DFT results

Compound, Space group, Functional, Remark, Mixing energy relative to AlTaS4 and AlTaSe4 in the P2/m structure [meV per atom]
monoclinic TaAlSe3S, "C2/m, no. 12", r²SCAN+D3(BJ), doubtful: the cell and its end members may not have kept one structure, 2.117